I4/mmm SrO2(001) on I4/mmm Ba2PbO4(001) / r²SCAN+rVV10 / ideal work of separation 0.58 J m⁻² / minimum interfacial distance 2.49 Å / interface dipole 0.55 eV
F-43m BP(110) on Fd-3m La2Zr2O7(110) / r²SCAN+rVV10 / ideal work of separation 0.71 J m⁻² / minimum interfacial distance 1.42 Å / interface dipole 1.64 eV
Co₂FeAl(111) [Fm3̄m] deposited on Ge₄As₂Te₇(0001) [R3̄m] / r²SCAN+rVV10 with HSE06 band edges (remark: this method failed a lab check: a barrier's change between two metals on one substrate) / ΦBp 0.22 eV
Cl_i at the InAs/GaSb(001) heterointerface, 1.33×10¹⁴ per cm² / r2SCAN meta-GGA / E_seg (relative to bulk InAs) -0.21 eV / band offset shift (InAs − GaSb) 0.16 eV
GdTaO₄(111̄) [P2/c] with a Pd₂Si(101̄0) [P6̄2m] overlayer / r²SCAN+rVV10 (remark: this method failed a lab check: work of separation) / ideal work of separation 1.22 J m⁻²
film of a-Ta₀.₇Hf₀.₃O₂.₃₅ on GaN / r2SCAN meta-GGA (remark: a learned potential made the glass) / dielectric film density 7.261 g/cm³ / insulator ε∞ 3.925
Cu₃Ge(100) [Pmmn] with a HfN(100) [Fm3̄m] overlayer / r²SCAN+rVV10 / ideal work of separation 2.26 J m⁻² / minimum interfacial distance 2.81 Å / ΔΦ (film relative to the substrate) -2.66 eV
amorphous Ti0.8Ga0.2O1.9 on 4H-SiC / dielectric-dependent PBE0 (remark: a learned potential made the glass) / calculated Eg of the dielectric 4.833 eV